YTiPt$_{6}$ (P4/mmm)
functional: DFT-PBEsol
electronic DOS in a window of about ±0.2 eV centered on the Fermi energy: 0.482 states/eV per atom
shear modulus (VRH average): 98.96 GPa
VRH Young's modulus: 259.1 GPa
stiffness matrix element C11: 322.9 GPa
stiffness matrix element C12: 175.2 GPa
stiffness matrix element C13: 179.3 GPa

gold monoselenide (I4/m)
functional: WC
electronic DOS in a window of about ±0.2 eV centered on the Fermi energy: 0.288 states/eV per atom

SeTe (C2/m), +2% biaxial strain in the (001) plane, other dimensions held
functional: r2SCAN+rVV10
electronic DOS in a window of about ±0.2 eV centered on the Fermi energy: 0.301 states/eV per atom
average electron speed at the Fermi level: 7.632 10⁵ m/s

Ir5Ag (P4/mmm)
functional: hybrid DFT (HSE06)
electronic DOS in a window of about ±0.2 eV centered on the Fermi energy: 0.620 states/eV per atom

plutonium trifluoride (P6$_{3}$/m)
functional: DFT-PBEsol
remark: doubtful
electronic DOS in a window of about ±0.2 eV centered on the Fermi energy: 2.098 states/eV per atom
spin polarization P close to the Fermi level: 100 %

Pd$_{3}$InSn$_{2}$ (P-6m2), at 4 GPa
functional: AM05
electronic DOS in a window of about ±0.2 eV centered on the Fermi energy: 0.477 states/eV per atom

GdPt$_{3}$Ge (P4mm)
functional: HISS
electronic DOS in a window of about ±0.2 eV centered on the Fermi energy: 0.320 states/eV per atom
spin polarization P close to the Fermi level: 1.31 %
shear modulus (VRH average): 61.41 GPa
VRH Young's modulus: 160.5 GPa
stiffness matrix element C11: 220.1 GPa
stiffness matrix element C12: 101.3 GPa

La$_{2}$ZrO$_{2}$ (I4/mmm)
functional: hybrid DFT (HSE06)
electronic DOS in a window of about ±0.2 eV centered on the Fermi energy: 0.843 states/eV per atom
shear modulus (VRH average): 23.05 GPa
VRH Young's modulus: 59.18 GPa
stiffness matrix element C11: 92.88 GPa
stiffness matrix element C12: 38.35 GPa
stiffness matrix element C13: 26.64 GPa